Within RPBE on rescaled r2SCAN geometries, fluorine trapped by the silicon vacancy in MoSi₂ in #139 (F neighbouring 1 Mo and 4 Si, vacancy creation included, F from HF precursor giving off H₂, Si removed to its elemental phase) (remark: not checked against measurements; vacancy energies converge slowly with the cell's size in this crystal) is found to have a dissolution energy neglecting zero-point vibrations of 3.55 eV and a dissolution energy with r2SCAN zero-point correction of 3.48 eV.

An iron-for-silicon substitution in Mo₃Si in #223 (rich limits from the elemental reference phases or the onset of spontaneous vacancy formation, neglecting secondary compound phases) was studied in optB86b-vdW on r2SCAN geometries (remark: not checked against measurements), where its heat of solution of bulk iron at the Mo-rich limit equals 0.31 eV and its heat of solution of bulk iron at the Si-rich limit equals 1.53 eV.

Within DFT (r2SCAN), a potassium-for-titanium substitution in TiN in #225 (remark: not checked against measurements) is found to have a solution energy of K relative to bulk K and bulk Ti of 6.87 eV.

Within PBEsol on r2SCAN geometries, an Mg atom dissolved interstitially in amorphous Ti₃₅Al₁₅N₅₀ (relaxed from the largest voids, site-averaged) (remark: not checked against measurements; a learned potential made the glass; an estimate, as the glass settled further at some sites) is found to have an E_sol (ref. bulk Mg) of -0.25 eV.

Bromine in an interstitial position in WC in #187 (minimum-energy configuration, Br uptake from Br₂ gas) was studied in r2SCAN+rVV10 on rescaled r2SCAN geometries (remark: not checked against measurements; the small cell strains the interstitial, raising its energy), where its dissolution energy neglecting zero-point vibrations equals 10.68 eV and its dissolution energy with r2SCAN zero-point correction equals 10.73 eV.

Within r2SCAN+rVV10, one Xe atom in a-SiBCN (8 at.% H, Si₂₈B₂₄N₅₄C₈H₁₀ supercell) (most stable site in a single supercell, center 3.09 Å from the nearest unperturbed host atom, shortest guest–host distance d(Xe–H) = 3.10 Å) (remark: not checked against measurements; the glass is a bond-switching model) is found to have a binding energy of the dissolved species in the host (free gas as zero, negative if bound) of -0.55 eV and a zero-point vibrational energy (ZPVE) correction to the solution energy of 0.01 eV.

An iron-for-iridium substitution in IrO₂ in #136 (rich limits from the elemental reference phases or the onset of spontaneous vacancy formation, neglecting secondary compound phases) was studied in optB86b-vdW on r2SCAN geometries (remark: not checked against measurements), where its heat of solution of bulk iron at the Ir-rich limit equals -1.10 eV and its heat of solution of bulk iron at the O-rich limit equals -3.94 eV.

Within RPBE on r2SCAN geometries, Nb on Ti's site in TiC in Fm-3m (rich limits set by the pure elements or spontaneous vacancies, ignoring other compounds) (remark: not checked against measurements) is found to have a heat of solution of bulk niobium at the Ti-rich limit of -1.11 eV and a heat of solution of bulk niobium at the C-rich limit of -1.61 eV.

Within optB86b-vdW on r2SCAN geometries, a sodium-for-aluminum substitution in Al₃Ni₂ in #164 (most favorable crystallographically distinct site, rich conditions limited only by the pure elements or spontaneous vacancies, no other intermetallics or compounds included) (remark: not checked against measurements) is found to have a heat of solution of bulk sodium at the Ni-rich limit of 1.86 eV and a heat of solution of bulk sodium at the Al-rich limit of 2.89 eV.

Within r2SCAN+rVV10 on r2SCAN geometries, an Co atom dissolved interstitially in amorphous La₂O₃ (in the 0 charge state, mean over the most stable site of each cell) (remark: not checked against measurements; a learned potential made the glass; charge or spin leaves the guest in some cells; the glass settled further in some cells) is found to have an E_sol (ref. bulk Co) of 1.30 eV and a solution energy relative to a free Co atom of -3.59 eV.

A calcium-for-molybdenum substitution in MoC in #187 was studied in optB86b-vdW on r2SCAN geometries (remark: not checked against measurements), where its solution energy of Ca relative to bulk Ca and bulk Mo equals 4.94 eV.

One He atom in a-In₂O₃ (most stable site in a single supercell, center 2.16 Å from the nearest unperturbed host atom, shortest guest–host distance d(He–O) = 2.27 Å) was studied in rev-vdW-DF2 on r2SCAN+rVV10 geometries (remark: not checked against measurements; a learned potential made the glass), where its binding energy of the dissolved species in the host (free gas as zero, negative if bound) equals 0.51 eV.

an Rh atom dissolved interstitially in amorphous As₂Se₃ (in the 0 charge state, mean over the most stable site of each cell) was studied in r2SCAN+rVV10 on r2SCAN geometries (remark: not checked against measurements; a learned potential made the glass; the guest binds to a flaw of the glass in some cells), where its E_sol (ref. bulk Rh) equals -0.37 eV and its solution energy relative to a free Rh atom equals -6.16 eV.

P trapped at a vacancy of N in Ta2N in P-31m (the lowest of the inequivalent N sites, P next to 6 Ta, including the vacancy's formation, P taken from PH3 with release of H2, removed N referred to the pure element) was studied in PBEsol on rescaled r2SCAN geometries (remark: not checked against measurements), where its dissolution energy neglecting zero-point vibrations equals 3.44 eV and its dissolution energy with r2SCAN zero-point correction equals 3.29 eV.

an Sn atom dissolved interstitially in amorphous Ta₂O₅ (q = +3, EF = Eg/2 above the VBM, average of the lowest-energy sites of all cells) was studied in DD-PBE0 on r2SCAN geometries (remark: not checked against measurements; a learned potential made the glass; the glass settled further in some cells), where its solution energy relative to a free Sn atom equals -3.74 eV.

Antimony in an interstitial position in HfC in #225 was studied in optB86b-vdW on r2SCAN geometries (remark: not checked against measurements; it pushes an atom of C off its site), where its dissolution energy of Sb, referenced to bulk Sb equals 9.64 eV.